Simulation summary

r²SCAN predicts that the (311) surface of L12 TiPd3 (space group Pm-3m) (4.7 Å film) has a density of states within about 0.2 eV of the Fermi level of 0.570 states/eV per atom.
HSE06 predicts that the (10-10) surface of Sc3Rh2In3 (space group P-62m) (19.2 Å film) (remark: doubtful) has a density of states within about 0.2 eV of the Fermi level of 0.455 states/eV per atom.
HSE06 predicts that the (110) surface of CrCu8 (space group I4/mmm) (10.8 Å film) has a density of states within about 0.2 eV of the Fermi level of 0.253 states/eV per atom and a spin polarisation near the Fermi level of -11.28 %.
r²SCAN predicts that a hexagonal NbCuSe2(11-20) slab (space group P63mc, hexagonal) (slab thickness = 7.0 Å) has a density of states within about 0.2 eV of the Fermi level of 0.195 states/eV per atom.